* rhombohedral NaRhSe2 (sodium rhodium selenide) (#160): PBEsol+DMFT largest lasting moment of a d shell in the paramagnet 0.033 μB, largest instantaneous moment of a d shell 1.162 μB
* cubic Cr8N (chromium nitride) (#225): PBEsol+DMFT largest lasting moment of a d shell in the paramagnet 0.855 μB, largest instantaneous moment of a d shell 2.291 μB, mass enhancement of the quasiparticles 1.642
* rhombohedral Sn2MoSiO6 (#146): PBEsol+DMFT largest lasting moment of a d shell in the paramagnet 1.811 μB, largest instantaneous moment of a d shell 2.152 μB
* Rh3PdPt2O6 (C2/m): PBEsol+DMFT largest lasting moment of a d shell in the paramagnet 0.098 μB, largest instantaneous moment of a d shell 1.030 μB, mass enhancement of the quasiparticles 1.067
* hexagonal titanium monoarsenide (#194), at 7.5 GPa: PBEsol+DMFT largest lasting moment of a d shell in the paramagnet 0.101 μB, largest instantaneous moment of a d shell 1.617 μB, mass enhancement of the quasiparticles 1.176
* AgZnVS3O (P1): PBEsol+DMFT largest lasting moment of a d shell in the paramagnet 0.063 μB, largest instantaneous moment of a d shell 1.651 μB
* infinite-layer LaNiO2, -1.6% biaxial strain in the (001) plane: PBEsol+DMFT largest lasting moment of a d shell in the paramagnet 0.683 μB, largest instantaneous moment of a d shell 1.082 μB, mass enhancement of the quasiparticles 7.223
* hexagonal IrRu3 intermetallic (#194): PBEsol+DMFT largest lasting moment of a d shell in the paramagnet 0.070 μB, largest instantaneous moment of a d shell 1.580 μB, mass enhancement of the quasiparticles 1.147